compound, space group, case, functional, remark, result
product-side complex on the gas-phase ligand-exchange pathway from MoOCl4 + AlI3 to MoOCl3I + AlClI2, -, singlet, r²SCAN-D4//ωB97X-D3(BJ), not checked against measurements, ΔH_298 with respect to the isolated reactants -88.0 kJ mol⁻¹
aniline adsorbed on bare hexagonal La2O3(0001), -, "coverage 0.83 per nm², intact", RPBE-D3//r²SCAN+rVV10, -, "energy of adsorption, negative when adsorption is favorable -0.83 eV"
pristine p(2×2)-reconstructed Si(100) with buckled dimers, -, "C atom (bonded to 2 H, O and C; C-O 1.44 Å, C-C 1.51 Å; one of 3 alike) of intact adsorbed Si(OEt)4, coverage 0.85 per nm²", HSE06 ΔSCF on r²SCAN+rVV10 geometries, "not checked against measurements; at best metastable, as a reacted form is lower", "core-level C 1s binding-energy shift (relative to C bonded to 2 H, O and C in gaseous Si(OEt)4) 0.13 eV"
bare Mo(110), -, "ordered monolayer of the thiol C4H10S (R-SH → RS* + ½ H2, R = butyl), 4.09 molecules per nm², 2 per cell", BEEF-vdW on rev-vdW-DF2 geometries, this kind of calculation missed its lab check; such changes were mostly too negative, work function shift ΔΦ on coating -1.78 eV
pristine (001) facet of monoclinic-phase HfO2, -, "ordered monolayer of the phosphonic acid C4H11O3P (R-PO(OH)2 → RPO3H* + H*, R = butyl, H* on a surface anion), 2.53 molecules per nm², 2 per cell", r²SCAN+rVV10 on rev-vdW-DF2 geometries, "this kind of calculation missed its lab check; such changes were mostly too negative; protons moved, so the layer isn't quite the equation's product; includes a rearrangement of the surface", "change in work function after coating, taken as the vacuum-level step with band bending neglected -2.18 eV"
wurtzite AlN, P63mc, "vacancy of Al next to a vacancy of N, in its lowest form at each charge", HSE06, not checked against measurements, "minimum principal component of the elastic dipole tensor for q = 0 (positive = expansive) 7.2 eV; intermediate eigenvalue of the elastic dipole tensor in charge state 0 (positive for lattice expansion) 12.0 eV; P_1 in the 0 charge state (elastic dipole principal values ordered P_1 ≥ P_2 ≥ P_3, positive for dilatation of the crystal) 14.6 eV"
hydroxylated (101) face of α-cristobalite (SiO2) bearing 4.9 Q³ silanols per nm², -, "etch step (*O)3SiBr + HF(g) → (*O)2SiBrF + *OH (HF breaking the Si-O back bond), 1.63 nm² cell", r²SCAN+rVV10, charges from the smooth valence density, total Bader charge Q of the gas-derived atoms in the adsorbed-product structure -0.15 e
fifth transition state in the aqueous cleavage of the Si-N bond of Si(NH2)2F-NHSiH3 (a cluster model of silicon nitride) by water, -, "4 further explicit waters, in pure water, associative path; at this point: H transfer", ωB97M-V/SMD//B3LYP-D4, -, Si–N(leaving group) Wiberg bond index 0.41; net atomic charge of the silicon centre from intrinsic atomic orbitals 1.82 e; net atomic charge of the leaving N from IAO population analysis -0.93 e